[WC] Ca2MgMoO6 (P-1, no. 2), on the lattice of Sr2MgMoO6: calculated band gap = 2.2 eV